Simulation summary

A titanium atom occupying a gallium lattice site complexed with a beryllium atom occupying a gallium lattice site (Ti_Ga–Be_Ga) in beta-gallium sesquioxide [C2/m] (charge +1, spin 1/2, on the Ga site with 4 O at a mean 1.84 Å and the Ga site with 6 O at a mean 2.00 Å, about Cs symmetry, nucleus: Ga with 4 O at 1.83 to 1.88 Å, 3.35 Å from the atom with the most spin, mean of 2 alike) was studied in DD-PBE0 on HSE06 geometries (remark: the isotropic part lacks core polarization), where its ⁶⁹Ga isotropic hyperfine coupling equals -3.06 MHz and its anisotropic part (A∥ − a_iso)/2 of the ⁶⁹Ga hyperfine interaction equals 0.42 MHz. Within rev-vdW-DF2, Ru(chd)(CO)3 adsorbed on Ru(10-15) precovered with 1.2 chd per nm² (1.69 nm² cell, chd: 1,3-cyclohexadiene) (remark: an adsorbed state may be short-lived) is found to have a shortest Ru-Ru bond length at the adsorbate/surface interface of 2.60 Å, a shortest C–Ru bond length between adsorbate and surface of 1.97 Å, a shortest O–Ru bond length between adsorbate and surface of 2.14 Å, a d_max(Ru-C) within the adsorbate of 2.23 Å, a d_max(C-C) within the adsorbate of 1.53 Å and a d_max(C-O) within the adsorbate of 1.24 Å. An O atom (bonded to 1 Ga and 2 Zn; 3.00 Å from the defect) at an O vacancy holding one H (charge -1; as H on metal; the missing O was bonded to 1 Ga and 3 Zn; nearest metals Zn at 1.6 Å, Zn at 2.2 Å, Zn at 2.2 Å, Ga at 2.3 Å and Zn at 3.3 Å) in a-GaZnO (Ga:Zn = 1:5) was studied in LAK on r2SCAN geometries (remark: such values missed their lab check; a learned potential made the glass; it may ionize in a larger cell; metals trap two of the electrons, and in HSE06 such forms are almost never as stable as charge +1), where its NQCC C_Q for ¹⁷O equals 4.59 MHz. Within PBEsol ΔSCF on r2SCAN geometries, a titanium atom occupying a hafnium lattice site complexed with a strontium atom occupying a hafnium lattice site (Ti_Hf–Sr_Hf) in monoclinic hafnium(IV) oxide [P21/c] (charge -2, atom: O with 1 Ti at 1.77 Å, 1 Hf at 2.12 Å and 1 Sr at 2.36 Å, 1.8 Å from the defect) (remark: such values missed their lab check) is found to have an O 1s core-level shift relative to the same site in the perfect crystal of -0.50 eV and an O 1s core-level binding energy shift relative to the average over O sites in the perfect crystal of -0.74 eV.